Simulation summary

* Ag2CuNiIn4 [P-6m2], 1/1 superlattice: MACE-MPA-0 (machine-learned potential) formation energy 0.07 eV/atom
* CaIrPtSiGe [Pmm2], 1 + 1 superlattice: GGA-PBEsol formation energy -0.86 eV/atom
* Li4Ag [I4/m]: MS-PBEl formation energy -0.13 eV/atom
* CsKTlGaPb2 [Pm], 2/2 superlattice: AM05 (remark: doubtful: it includes the strain energy of another functional's geometry) formation energy -0.18 eV/atom